Simulation summary

Within MACE-MPA-0+D3(BJ) (machine-learned potential), Ba$_3$P$_2$O$_2$S$_6$ [P$\bar{3}$m1, No. 164] is found to have a wavenumber of the lowest-lying optical phonon at the Brillouin zone centre (negative if imaginary) of -43.80 cm⁻¹.
Within r2SCAN+SOC, AgRhCuSi [F-43m] (on the lattice of IrRhCuSi) is found to have a near-Fermi-level density of states (DOS, window half-width ≈ 0.2 eV) of 0.405 states/eV per atom and a mean magnitude of the group velocity on the Fermi surface of 7.928 10⁵ m/s.
Within DFT (PBEsol), ZnCd$_2$SeTe$_2$ [Imm2, No. 44] is found to have a wavenumber of the lowest-lying optical phonon at the Brillouin zone centre (negative if imaginary) of 33.36 cm⁻¹, a κ$_l$,avg (300 K) of 3.677 W/m·K and an isotopically pure lattice thermal conductivity κ$_{pure}$ at 300 K, averaged over x, y and z of 3.733 W/m·K.
Within HSE06 hybrid DFT, Ir$_3$Co$_2$Ti$_3$ [P$\bar{6}$2m, No. 189] (uniaxial strain ε = -3.6% along [0001]) is found to have a theoretical E$_g$ of 0.0 eV.
Ag$_2$SbAlTe$_4$ [I$\bar{4}$, No. 82] was studied in HSE06 hybrid DFT, where its E$_f$ equals -0.2 eV/atom.
gahnite (zinc aluminate) (uniaxial strain ε = -0.75% along [110]) was studied in mBEEF, where its theoretical min. direct gap equals 4.889 eV.
MnFr$_2$I$_2$Cl$_4$ [I4/mmm, No. 139] (+1% biaxial strain parallel to (001)) was studied in HSEsol, where its magnetization M equals 0.3 Bohr magnetons per atom.
CdCu$_2$GeSe$_2$S$_2$ [P1, No. 1] was studied in r2SCANh, where its theoretical E$_g$ equals 1.2 eV.
Ga$_2$Ir [Fm$\bar{3}$m, No. 225] was studied in DFT (PBEsol), where its near-Fermi-level density of states (DOS, window half-width ≈ 0.2 eV) equals 0.425 states/eV per atom, its mean magnitude of the group velocity on the Fermi surface equals 8.731 10⁵ m/s, its G$_{VRH}$ equals 28.22 GPa, its Hill Young's modulus E$_H$ equals 79.71 GPa, its elastic tensor component C$_{11}$ equals 178.6 GPa and its elastic tensor component C$_{12}$ equals 138.0 GPa.
CsBrF$_2$ [Pnnm, No. 58] (biaxially strained by +1.5% in the (010) plane, cell otherwise fixed) was studied in HSE06 hybrid DFT, where its theoretical E$_g$ equals 5.2 eV.
CN [Pnnm, No. 58] (+2.4% biaxial strain parallel to (010)) was studied in r2SCAN meta-GGA, where its V/N equals 6 Å³/atom.
Na3Sr3AsSb2 [P-62m] (on the lattice of Na3Ba3AsSb2) was studied in WC, where its theoretical E$_g$ equals 0.6 eV.